[PBE] cubic HfPd5 (F-43m), cell parameters taken from HfNi5: D(E) averaged from about 0.2 eV below to about 0.2 eV above E_F = 0.472 states/eV per atom
[SevenNet-l3i5 (machine-learned potential)] tetragonal PbTiO2Te (P4/mmm): V/N = 19.1 Å³ per atom
[PBE+D3(BJ)] 1T-hafnium diselenide (P-3m1), biaxially strained by -0.8% in the (0001) plane: energy relative to the unstrained structure = 1.467 meV per atom, average in-plane stress (tensile positive) = -1.175 GPa
[PET-OMat-S (machine-learned potential)] rhombohedral ordered PdGe0.25Si0.75 (R3): V/N = 15.0 Å³ per atom
[PBE] pyrite-type CdS2 (Pa-3): bulk modulus B = 57 GPa
[PBEsol] cubic LiSrTiH6 (F-43m), -3% [111] uniaxial strain, lateral dimensions fixed: magnetic moment per atom = 0.11 μB/atom
[PBE] orthorhombic LuYAl2O6 (Pmma), Pmma configuration, 33% heteroatomic pairs: formation energy = -3.29 eV atom⁻¹
[PBEsol] MoPt2-type VPt2 (Immm) (remark: without LO-TO splitting): highest phonon wavenumber at q = 0 (without LO–TO splitting) = 233 1/cm
[mBJ] TiFeO3 (R3c): magnetic moment per atom = 0.00 μB/atom
[HSE03] rhombohedral NiMn2SnO6 (R3), biaxially strained by +3% in the (0001) plane: calculated E_g = 0.59 eV
[LDA] CdCl2-type nickel dichloride, under an applied pressure of 1.5 GPa: magnetic moment per atom = 0.67 μB/atom
[MEAM (force field)] orthorhombic CSi7 (Amm2), biaxially strained by +1.2% in the (100) plane: V/N = 18.0 Å³ per atom
[rev-vdW-DF2] trigonal ScGe2SbS5 (P3m1): density = 4.074 g cm⁻³, mean nearest-neighbor separation = 2.628 angstrom, lattice parameter along the a axis = 3.809 angstrom, lattice parameter c = 15.32 angstrom, average distance from the S site to the atoms in its nearest-neighbour shell = 2.706 angstrom
[PET-OMAD-S+D3(BJ) (machine-learned potential)] trigonal ordered InSe0.25S0.75 (P3m1): Voigt–Reuss–Hill shear modulus = 18.31 GPa, E_VRH = 47.40 GPa, elastic tensor component C11 = 76.78 GPa, elastic tensor component C12 = 30.51 GPa, elastic tensor component C13 = 19.63 GPa, elastic tensor component C33 = 58.28 GPa
[r2SCAN] C40 tantalum digermanide: formation energy = -0.20 eV atom⁻¹
[RPBE] orthorhombic HfNiGe2 (Pmc21), biaxially strained by +1.5% in the (001) plane, cell otherwise fixed: D(E) averaged from about 0.2 eV below to about 0.2 eV above E_F = 0.572 states/eV per atom